First-principles data

With GFN1-xTB (tight binding), we obtain for Ge5 Si5 Sn2 [P3m1, no. 156] a bulk modulus B of 70 GPa.